Computed values

[PET-OMat-S (machine-learned potential)] Sn4Ge2PbSi [Cm]: mixing enthalpy with respect to R-3m Sn2GeSi and R-3m Sn2GePb = -3.079 meV atom⁻¹